First-principles data

| crystal | space group | system | theory | result |
|---|---|---|---|---|
| RbAuSe | Cmcm | (100) surface, 6.8 Å film | PBEsol | CBM depth below vacuum 2.7 eV |
| Mg2Ir2Ga | P4/mbm | neutral Ga-on-Mg antisite, 40-atom cell | r2SCAN | N(E) within ~0.4 eV of EF 0.234 states/eV per atom |
| ScZrPtPd | - | slab model of the (110) surface, roughly 9 Å in thickness, outermost Pd sites occupied by Ag | rVV10 | work function Φ 4.0 eV |
| Mg₆Ga₅Al | #71 | - | PBEsol | bulk modulus 53 GPa |